DFT results

Cr$_{4}$AlTe$_{8}$ [F$\bar{4}$3m, No. 216] was studied in HISS, where its net magnetic moment μ equals 0.86 Bohr magnetons per atom.

Au substituting for Rh in ScRhGa5 [P4/mmm] (1 in 4) was studied in r2SCAN, where its substitutional energy equals 1.88 eV.